First-principles data

Q: What does hybrid DFT (HSE06) give for YCu2O4 (C2/c)?
A: The volume is 10.8 Å³ per atom.

Task: estimate the the study of adsorption in HSE06 (starting from r2SCAN's structures) result for the (001) surface of TiNbV2O9Cl (P4/n) (slab: large).
Answer: adsorption energy of H by HSE06 -0.52 eV

Q: What does hybrid DFT (HSE06) give for AgCu2TaSe4 (P-42m)?
A: The calculated band gap is 2.37 eV.

Q: What does DFT (r2SCAN) give for CoRuPd (R-3m)?
A: The largest atomic moment is 2.06 μB, the magnetisation is 0.00 T, the size of the spin polarisation at Fermi level is 0.00 % and the lead of parallel spins over the best other order is -30 meV per magnetic atom.

Q: What does DFT (r2SCAN) give for a CaCoSi₂(010) slab (Cmcm) (another termination, nonmagnetic calculation)?
A: The surface energy is 1.24 J/m².

Task: estimate the DFT (r2SCAN) result for the (110) surface of Ca15Ti15Ru2O48 (P1).
Answer: surface energy 1.34 J/m²

Q: What does DFT (r2SCAN) give for WTcIr₂ (P4/mmm)?
A: The mean energy of a set of vacancies is 2.92 eV.

Task: estimate the DFT (r2SCAN) result for an ErMgAu(0001) slab (P-62m).
Answer: surface energy 1.17 J/m²